Simulation summary

Q: What does r²SCAN give for Al3As7O18 (space group #218)?
A: The K0 is 57 GPa.

Task: estimate the r²SCAN result for WTaHfGe (space group #63).
Answer: net spin moment 0.00 Bohr magnetons per atom

Task: estimate the r²SCANh result for NbTiMgLiO6 (space group #146).
Answer: formation enthalpy -3.02 eV/atom

Task: estimate the HSEsol result for SnZn4S6 (space group #21).
Answer: net spin moment 0.00 Bohr magnetons per atom